First-principles data

MoC (space group #187), vacancy-assisted W migration, Mo sublattice, paired with V_Mo, rich limits at the elemental references or the onset of spontaneous vacancy formation, other compounds not considered by optB86b-vdW on r2SCAN geometries (remark: the same calculation in r2SCAN missed its lab check; diffusion in real samples may be far faster) → Mo-rich activation energy for diffusion via equilibrium vacancies 9.51 eV, C-rich activation energy for diffusion via equilibrium vacancies 9.06 eV
RuSi (space group #221), vacancy-assisted In migration, Ru sublattice, paired with V_Ru, rich limits at the elemental references or the onset of spontaneous vacancy formation, other compounds not considered by DFT-r2SCAN (remark: this method missed its lab check; may not be converged with the cell's size; diffusion in real samples may be far faster) → Ru-rich activation energy for diffusion via equilibrium vacancies 3.92 eV, Si-rich activation energy for diffusion via equilibrium vacancies 3.65 eV
RhAl (space group #221), vacancy-assisted Ru migration, starting pair Ru_Al–V_Al, lowest pair with Ru at Rh's site, elemental or spontaneous-vacancy rich limits, no competing compounds by RPBE on r2SCAN geometries (remark: the same calculation in r2SCAN missed its lab check; an upper bound; diffusion in real samples may be far faster) → Rh-rich activation energy for diffusion via equilibrium vacancies 1.86 eV, Al-rich activation energy for diffusion via equilibrium vacancies 3.44 eV